Crystal & Symmetry & System & Method & Remark & Result & experimental value \\
\hline
orthorhombic NaO$_{4}$Cl & - & (001) face, 3.6 Å thick film & PW91 & - & ionization energy 7.15 eV & - \\
MgTiO$_{3}$ & - & neutral magnesium-on-titanium antisite (Mg$_{Ti}$) in a sheet, cell size N$_{atoms}$ = 30 & DFT (r2SCAN) & doubtful & ionization energy 4.85 eV & - \\
RuCoNi2PtAl5 & Amm2 & - & DFT (PBEsol) & - & electronic density of states near the Fermi level (within about 0.4 eV) 0.431 states/eV per atom; spin polarization near the Fermi level -2.70 %; largest on-site spin moment 0.621 μB & - \\
InAlAs$_{2}$ & P$\bar{3}$m1, no. 164 & zinc substituting for aluminum (Zn$_{Al}$), substituted fraction x = 1/9 & DFT (r2SCAN) & doubtful & electronic density of states near the Fermi level (within about 0.4 eV) 0.356 states/eV per atom & - \\
ScIn2GaN4 & P3m1 & neutral H interstitial, 32-atom cell & DFT (PBEsol) & - & calculated largest energy gap near the Fermi level 0.821 eV; calculated ε(lowest unoccupied) − ε(highest occupied) 0.000 eV & - \\
rock-salt CdO & - & (001) face, 11.8 Å thick film & PBE+D3(BJ) & doubtful: it includes the strain energy of another functional's geometry & surface energy 0.82 J/m² & CdO (Fm-3m): mean surface energy 0.5 J/m² (rough surface enthalpy from heat of dissolution of powder, heat of solution calorimetry) \\
GaAl$_{4}$P$_{3}$As$_{2}$ & Imm2, no. 44 & (100) face, 4.0 Å thick film & revPBE & doubtful: it includes the strain energy of another functional's geometry & surface energy 0.54 J/m² & - \\
SrCeO3 & P3m1 & - & DFT (PBE) & - & calculated largest energy gap near the Fermi level 1.901 eV; calculated ε(lowest unoccupied) − ε(highest occupied) 1.901 eV & - \\
ScInN$_{2}$ & P3m1, no. 156 & - & DFT (PBEsol) & - & heat of formation -0.89 eV atom⁻¹ & - \\
Ge$_{3}$Si$_{3}$N$_{8}$ & P$\bar{6}$, no. 174 & bismuth substituting for germanium (Bi$_{Ge}$), substituted fraction x = 1/6 & DFT (PBE) & doubtful & total magnetic moment per cell 0.333 μB; largest on-site spin moment 0.048 μB & - \\
MoPI & P6$_{3}$mc, no. 186 & free-standing 2D crystal, 1 ML & r2SCAN+rVV10 & - & average nearest-neighbor distance 2.558 angstrom; z$_{max}$ − z$_{min}$ of the atomic positions 3.412 angstrom; cell parameter a 3.451 angstrom & - \\
Ga$_{3}$P$_{2}$As & P3m1, no. 156 & (11$\bar{2}$0) face, 3.9 Å thick film & DFT (PBE) & - & CBM depth below vacuum 3.69 eV & - \\
InGaO$_{3}$ & R$\bar{3}$, no. 148 & (0001) face, 4.7 Å thick film & DFT (PBEsol) & - & CBM depth below vacuum 3.97 eV & - \\
Ru$_{3}$Pt & Imm2, no. 44 & - & DFT (PBEsol) & - & electronic density of states near the Fermi level (within about 0.4 eV) 1.055 states/eV per atom; direction-averaged Drude plasma frequency 6.370 eV; directionally averaged resistivity–mean free path product 5.890 10⁻¹⁶ Ω m² & - \\
Al5In3Ga4Te2Se10 & - & sheet & DFT (r2SCAN) & doubtful & CBM depth below vacuum 3.73 eV & - \\
CsCdI2Br & P4/mmm & - & MACE-MPA-0 (machine-learned potential) & doubtful: the cell and its end members may not have kept one structure & formation energy referenced to the Pm$\bar{3}$m phases of CsCdBr$_{3}$ and CsCdI$_{3}$ 4.402 meV atom⁻¹ & - \\